DFT results

formula; space group; system; theory; net magnetic moment [μB/atom]; experiment
YMn2Si2; I4/mmm; same cell size and shape as ScMn2Si2; r2SCAN; 0.84; -
CaCo2Si2; I4/mmm; same cell size and shape as CaAg2Si2; PBEsol; 0.19; -
CoNiCu4; P2/m; -; PBEsol+SOC; 0.30; -
SrRuO3; I4/mcm; -2% uniaxial strain along [001]; r2SCAN; 0.40; unstrained SrRuO3 (orthorhombic): saturation moment per atom = 0.28 μB (low temperature)